tetragonal TaCu [P4/nmm] by HSE06 → formation energy 0.18 eV per atom
Tl2TeSeO6F2 [Pm] by r²SCAN → hole effective mass (harmonic mean over directions) 1.397 m_0, highest Gamma-point phonon wavenumber of the calculated cell 815.8 1/cm